DFT results

* H2TaNbSe6 [R3]: LAK calculated band gap 0.00 eV
* Mn₂Ni₃Au₃ [P-4m2]: LDA (VWN) calculated band gap 0.00 eV
* CsGaOSe [Pmm2], 0.5 GPa: GGA-PBEsol calculated band gap 0.00 eV
* SiO₂ [Pna2₁], uniaxial ε_[001] = +1.6%, ε_⊥ = 0: RPBE calculated band gap 5.85 eV [lab value: unstrained SiO2 (quartz, P3121): band gap 9.0 eV (approximate)]